First-principles data

With r2SCAN-D4//ωB97X-D3(BJ), we obtain for the gas-phase conversion of ScH₂Cl to ScH₃ via protonolysis by H₂ with release of HCl (remark: the same calculation in ωB97M-V missed its lab check on transition metals' reaction enthalpies) an enthalpy of reaction at 298 K of 230.2 kJ mol⁻¹.
Calculations on the band of the antisymmetric Al-N stretch of N bonded to three Al and Hf (the 3rd highest in wavenumber of 3 such; one mode per cell) at the reacting site after the step Hf(NMe2)4 → Hf(NMe2)3* + NMe2* on bare AlN(101̄0) (in-plane cell area of 0.9 nm²) with DFT-PBEsol (remark: the product may have lower forms) yield a d_avg of the bonds involved in the stretching mode of 1.921 angstrom.
With r2SCAN+rVV10, we obtain for the band of the O-H stretch of hydrogen-bonded OH bonded to Si (one mode per cell) at the reacting site after the step O-Ru(C5H5)* + HCOOH → O-Ru(O2CH)* + CpH (earlier: RuCp2 binds at O-H and loses Cp as CpH) on α-cristobalite SiO₂(101) surface with 4.9 single silanol groups per nm² (in-plane cell area of 1.6 nm²) (remark: the product may have lower forms) a d_avg of the bonds involved in the stretching mode of 0.977 angstrom, an axial component of the bond's Cartesian interatomic force constant of 41.6 eV/Å² and a length of the H···O hydrogen bond of 1.73 angstrom.
With ωB97M-V//ωB97X-D3(BJ), we obtain for gaseous Zr(OMe)3(SMe2) (name: (dimethyl sulfide)trimethoxozirconium) (remark: not checked against measurements) an adiabatic ionization energy of 4.34 eV.
Calculations on a Ga atom (bonded to 4 O; 3.04 Å from the defect) at an O vacancy (charge 0; the missing O was bonded to 2 In and 2 Zn; nearest metals In at 1.5 Å, Zn at 1.8 Å, Zn at 2.2 Å, Ga at 3.0 Å and In at 3.1 Å) in amorphous In-Ga-Zn-O (In:Ga:Zn = 1:1:4) with HSE06 on r2SCAN geometries (remark: such values missed their lab check; a learned potential made the glass) yield a ⁷¹Ga quadrupolar coupling constant C_Q of 16.2 MHz.
With DD-PBE0 on HSE06 geometries, we obtain for a Cr-for-La substitution in hexagonal La₂O₃ (P3̄m1) (charge +1, spin 1, about C3v symmetry, nucleus: La with 7 O at 2.33 to 2.69 Å, 3.38 Å from the atom with the most spin, mean of 3 alike) a Voronoi spin population of the atom of 0.003 electrons.
With HSE06 on r2SCAN geometries, we obtain for an O atom (bonded to 2 In and 2 Zn; 3.47 Å from the defect) at interstitial H (charge +1; as a hydroxyl; nearest metals In at 2.6 Å, In at 2.6 Å, In at 2.6 Å, Ga at 2.7 Å and In at 2.8 Å) in amorphous In-Ga-Zn-O (In:Ga:Zn = 3:1:1) (remark: such values missed their lab check; a learned potential made the glass; includes a lasting rearrangement of the glass) a ¹⁷O quadrupolar coupling constant C_Q of 2.01 MHz.
With RPBE//rev-vdW-DF2, we obtain for H transfer to the surface (SiHCl₃* → SiCl₃* + H*) on the Si-terminated TaSi₂(101̄2) slab with a preadsorbed Ta layer of 17.7 atoms nm⁻² (in-plane cell area 1.53 nm²) (remark: the layer has a lower arrangement that the search missed; the surface itself rearranges; the path may rise further; only an estimate, as no saddle converged) a transition-state energy referenced to the vapour-phase reactant of 0.44 eV.